Computed values

MnScWO6 (P42nm) / r2SCAN+U (remark: has imaginary modes) / most imaginary phonon frequency: -129 cm-1 / maximum phonon frequency: 855 cm-1
ordered Zr0.75Ti0.25O2 (I-42m) / r²SCAN (remark: has imaginary modes) / most imaginary phonon frequency: -18 cm-1 / maximum phonon frequency: 799 cm-1 / maximum longitudinal phonon frequency at the Gamma point: 799 cm-1
β-Mn2V2O7 (C2/m) / r2SCAN+U (remark: has imaginary modes) / most imaginary phonon frequency: -36 cm-1 / maximum phonon frequency: 968 cm-1 / maximum longitudinal phonon frequency at the Gamma point: 968 cm-1
RbTl4Cl5 (Immm) / r2SCAN+rVV10 (remark: has imaginary modes) / most imaginary phonon frequency: -20 cm-1 / maximum phonon frequency: 176 cm-1 / maximum longitudinal phonon frequency at the Gamma point: 176 cm-1
MgAl2H8 (P-3m1) / r2SCAN+rVV10 (remark: has imaginary modes) / most imaginary phonon frequency: -74 cm-1 / maximum phonon frequency: 2127 cm-1
quadruple perovskite LuCu3Fe4O12 / r2SCAN+U (remark: has imaginary modes) / most imaginary phonon frequency: -17 cm-1 / maximum phonon frequency: 646 cm-1 / maximum longitudinal phonon frequency at the Gamma point: 615 cm-1
Tl2MoCl6 (I4/mmm) / r2SCAN+U+rVV10 (remark: has imaginary modes) / most imaginary phonon frequency: -28 cm-1 / maximum phonon frequency: 363 cm-1 / maximum longitudinal phonon frequency at the Gamma point: 360 cm-1
BaGaF5 (C2/c) / r²SCAN (remark: has imaginary modes) / most imaginary phonon frequency: -30 cm-1 / maximum phonon frequency: 644 cm-1 / maximum longitudinal phonon frequency at the Gamma point: 644 cm-1
KGd(SeO4)2 (P-3m1) / r²SCAN (remark: has imaginary modes) / most imaginary phonon frequency: -43 cm-1 / maximum phonon frequency: 987 cm-1 / maximum longitudinal phonon frequency at the Gamma point: 984 cm-1
Sr2RhZrO6 (P-1) / r²SCAN (remark: has imaginary modes) / most imaginary phonon frequency: -45 cm-1
Sr6TiIr2O12 (C2/m) / r²SCAN (remark: has imaginary modes) / most imaginary phonon frequency: -81 cm-1
Bi2RuO5 (P21/c) / r²SCAN (remark: has imaginary modes) / most imaginary phonon frequency: -83 cm-1
AlVO4 (aluminium orthovanadate) (C2221) / r²SCAN (remark: has imaginary modes) / most imaginary phonon frequency: -22 cm-1 / maximum phonon frequency: 1084 cm-1 / maximum longitudinal phonon frequency at the Gamma point: 1084 cm-1
Ga2Se5 (C2/m) / r2SCAN+rVV10 (remark: has imaginary modes) / most imaginary phonon frequency: -67 cm-1 / maximum phonon frequency: 314 cm-1
CaCO3 (calcium carbonate) (P21) / r²SCAN (remark: has imaginary modes) / most imaginary phonon frequency: -49 cm-1 / maximum phonon frequency: 1578 cm-1 / maximum longitudinal phonon frequency at the Gamma point: 1578 cm-1
CaLaIrO6 (P-31c) / r²SCAN (remark: has imaginary modes) / most imaginary phonon frequency: -35 cm-1